{"formula": "actinium(III) oxide", "sg": "No. 164", "xc": "r²SCAN", "ε(0)": 24}
{"formula": "pyrochlore bismuth iridate", "case": "(100) surface", "xc": "r²SCAN", "E_vac − E_F [eV]": 4.7}